Simulation summary

According to LDA, anatase TiO2 with 1 La for Ti and 1 interstitial H in 8 formula units (lowest arrangement found, stress-free, space group P1, the ideal anatase cell's axes a ≤ b) (remark: not checked against measurements) has a lattice parameter a of 3.700 Å, a unit cell parameter b of 3.708 Å, a c of 10.385 Å, a V/Z of 35.61 Å3 and a largest departure of a unit-cell angle from 90° of 1.9 °.